H-terminated Si(110) (one H per surface Si atom), recoil ejection of H from the surface, kick along the outward normal to the H atom, which has 1 H-Si bond to the surface and is outermost, 1.25 nm² cell at 0 K by r²SCAN molecular dynamics (remark: this method missed its lab check on differences between elements' cohesive energies) => threshold recoil energy 3.69 eV, ratio of the threshold recoil energy to the frozen-atom removal energy 1.06